Simulation summary

Crystal	Space group	System	Method	Remark	Result
SrMg2PtGe (strontium magnesium platinum germanide)	I4mm	-	PET-MAD-S 1.6 (machine-learned potential)	-	bulk modulus 60 GPa
BeHg3S4 (beryllium mercury sulfide)	P-43m	-	r2SCAN	-	volume 22.5 Å³ per atom
Cd5S3Se2	Imm2	(100) surface, 8.4 Å film	HISS	-	electron affinity 3.94 eV
Ti-Ta-Co compound TiTaCo2	P4/mmm	(110)-oriented surface, film thickness 6.0 Å	PBEsol	-	density of states within about 0.2 eV of the Fermi level 0.982 states/eV per atom
PdPt2NiS8 (palladium platinum nickel sulfide)	C2/m	-	PBEsol+DMFT	-	theoretical band gap 0.00 eV
Hg5ZnS3Se3	P3m1	substitutional Sb impurity at the S site (Sb(S)) (site 3 of 3), sublattice concentration 1/9	mBEEF	doubtful: it includes the strain energy of another functional's geometry	substitution energy 1.60 eV
CdInAsS (11-20) surface	R3m	film thickness 6.3 Å	PBEsol	-	surface energy 0.50 J/m²
SrHSBr	P63mc	-	PBEsol	-	volume 26.7 Å³ per atom